AlAuSe<sub>2</sub> (R-3m, #166) by RPA@r2SCAN → E<sub>f</sub> -0.7 eV atom⁻¹
Mg4CdZnS6 (P2/m), at 8 GPa by r2SCAN+D4 → theoretical band gap 2.1 eV
Br<sub>6</sub>MgSn<sub>2</sub> (C2/m, #12) by rev-vdW-DF2 → E<sub>f</sub> -1.3 eV atom⁻¹
bcc Pd by LDA (remark: doubtful) → total-energy difference E − E_P63/mmc 46.99 meV atom⁻¹
AgCu<sub>2</sub>La<sub>8</sub> (C2/m, #12), -0.8% biaxial strain in the (010) plane by PET-OMat-S (machine-learned potential) → strain energy 0.670 meV atom⁻¹, mean biaxial stress (tension positive) -0.431 GPa
Ca2Pt2GaSn3 (Cm), at 1 GPa by PET-OMAD-S (machine-learned potential) → cell volume per atom 21 A^3/atom
HfNNb (P4/nmm, #129) by LDA → mean density of states in a window of roughly ±0.2 eV centred on E<sub>F</sub> 0.497 states/eV per atom
Cu<sub>3</sub>Ni<sub>4</sub> (I4/mmm, #139), +1.5% biaxial strain in the (001) plane by r²SCAN → unit-cell parameter a 2.519 Å, cell parameter along the c axis 24.24 Å, crystal density 9.183 g cm⁻³, mean nearest-neighbor separation 2.457 Å, minimum first-shell distance around Cu 2.505 Å, maximum distance from Cu to its first-shell neighbors 2.527 Å
Al<sub>2</sub>BaO<sub>6</sub>Zr (P4/mmm, #123) by GGA-PBEsol → effective mass of electrons 0.59 m_0
AgAuSiSSe2 (P21) by SOGGA11-X (remark: doubtful: the result may owe much to the strain of another method's geometry) → median optical transition energy 8.255 eV
Mn<sub>2</sub>RhSe<sub>4</sub> (C2/m, #12), spins up-up-down by N12 (remark: doubtful: it relaxed to a cell whose proportions differ from the given one's by over 8%) → largest atomic spin magnetic moment 1.596 Bohr magnetons, energy relative to the ferromagnetically initialized state 7.692 meV per Mn atom
CdMnSe<sub>2</sub> (Cm, #8) by LDA → largest atomic spin magnetic moment 4.050 Bohr magnetons
Ag<sub>5</sub>AsSc (P4/mmm, #123) by GGA-PBEsol → lowest optical-branch frequency at the BZ center (negative for an imaginary mode) 73.25 cm⁻¹
Ga<sub>2</sub>S<sub>3</sub> (Cm, #8), +1.6% uniaxial strain along [001], other dimensions held by r²SCAN → strain energy 0.631 meV atom⁻¹, uniaxial stress σ (positive in tension) 0.683 GPa
O<sub>10</sub>Sr<sub>4</sub>Ti<sub>3</sub> (I4/mmm, #139) by GGA-PBEsol → orientationally averaged effective hole mass (harmonic average) 1.414 m_0
Cd<sub>2</sub>SSe<sub>4</sub>Zn<sub>3</sub> (R3m, #160) by MACE-MPA-0 (machine-learned potential) → lowest optical-branch frequency at the BZ center (negative for an imaginary mode) 27.55 cm⁻¹
LaO<sub>4</sub>W (C2/c, #15) by vdW-DF2 → mean density of states in a window of roughly ±0.4 eV centred on E<sub>F</sub> 0.465 states/eV per atom
Br<sub>4</sub>CsInK<sub>2</sub> (I4/mmm, #139), at 2 GPa by LDA → orientationally averaged effective hole mass (harmonic average) 0.393 m_0
BFeNi<sub>2</sub> (Pnma, #62), +1.5% biaxial strain in the (001) plane by PBEsol+SOC → mean density of states in a window of roughly ±0.4 eV centred on E<sub>F</sub> 0.794 states/eV per atom, largest atomic spin magnetic moment 2.312 Bohr magnetons, highest atom-resolved orbital moment m<sub>L</sub> in absolute value 0.059 Bohr magnetons
CFe<sub>2</sub>RuZn (P4/mmm, #123), +3.6% uniaxial strain along [001] by WC → mean density of states in a window of roughly ±0.2 eV centred on E<sub>F</sub> 0.647 states/eV per atom, DOS spin polarization near E<sub>F</sub> -56.52 %, largest atomic spin magnetic moment 1.759 Bohr magnetons, strain energy 18.82 meV atom⁻¹, uniaxial stress σ (positive in tension) 14.60 GPa
As<sub>2</sub>CsMg<sub>3</sub>PZn (Pmm2, #25), -1.5% biaxial strain in the (010) plane, other dimensions held by GGA-PBEsol → orientationally averaged effective hole mass (harmonic average) 0.368 m_0, median optical transition energy 3.837 eV, strain energy 3.090 meV atom⁻¹, mean biaxial stress (tension positive) -1.323 GPa
Ni3In (P63/mmc), -2.4% uniaxial strain along [0001] by HSE06 → mean density of states in a window of roughly ±0.2 eV centred on E<sub>F</sub> 0.356 states/eV per atom, DOS spin polarization near E<sub>F</sub> -31.74 %, largest atomic spin magnetic moment 0.660 Bohr magnetons
CoMoTiW (Imm2, #44), on the lattice of TiNbMoCo by HSE06 → mean density of states in a window of roughly ±0.2 eV centred on E<sub>F</sub> 0.559 states/eV per atom, DOS spin polarization near E<sub>F</sub> 24.02 %, largest atomic spin magnetic moment 1.959 Bohr magnetons
B2 LuZn (Pm-3m), -2.4% biaxial strain in the (001) plane by PBEsol+D3(BJ) → theoretical band gap 0.0 eV
MoO<sub>6</sub>Pb<sub>3</sub> (C2/m, #12) by HSE12s → threshold energy for strong absorption (10 per micrometer) 3.068 eV, reflectance (589 nm) 22.92 %, index of refraction n for 589 nm light 2.837, extinction coefficient κ (λ = 589 nm) 0.001, index of refraction n for 193 nm light 2.019, extinction coefficient κ (λ = 193 nm) 1.447
Ga6NPAs4 (Pm) by GFN1-xTB (tight binding) → cell volume per atom 22 A^3/atom
F<sub>18</sub>K<sub>6</sub>TiV<sub>2</sub> (P-3m1, #164) by PBE+U → net spin moment 0.1 μ_B/atom
Ge2Bi2Te5 (Cm), +1.6% biaxial strain in the (100) plane by WC → theoretical band gap 0.2 eV
CuAl2-type FeGe<sub>2</sub> by BEEF-vdW (remark: doubtful: the average over energy may be far from the value at the Fermi level itself, and can even change the other way) → mean density of states in a window of roughly ±0.2 eV centred on E<sub>F</sub> 0.468 states/eV per atom
W3MoS7Te (P3m1) by GFN1-xTB (tight binding) (remark: doubtful: it relaxed to a cell whose proportions differ from the given one's by over 8%) → lowest optical-branch frequency at the BZ center (negative for an imaginary mode) 15.13 cm⁻¹
MnFe (P-6m2), P-6m2 order with 56% unlike pairs by MACE-MPA-0 (machine-learned potential) → E<sub>f</sub> 0.1 eV atom⁻¹
AsGa<sub>2</sub>In<sub>2</sub>Sb<sub>3</sub> (R-3m, #166), -0.75% uniaxial strain along [0001] by PET-OMAD-S (machine-learned potential) → cell volume per atom 24 A^3/atom